First-principles data

pristine Ir(111), surface Ir atom (bonded to H and 9 Ir, and to Si of the adsorbate; 0.2 Å above the adsorbate-free surface's top heavy atom; one of 3 alike) beside reacted SiH3Cl (split into ClSi (on Ir) and 3 × H (on Ir)), at a coverage of 0.98/nm² by RPBE ΔSCF on r2SCAN+rVV10 geometries (remark: its lab check passed, but had no case like this; other products may be lower) => core-level Ir 4f7/2 binding energy (from the Fermi level, calibrated to one measured line) 60.75 eV, core-level Ir 4f7/2 binding-energy shift (relative to the substrate's own line) -0.06 eV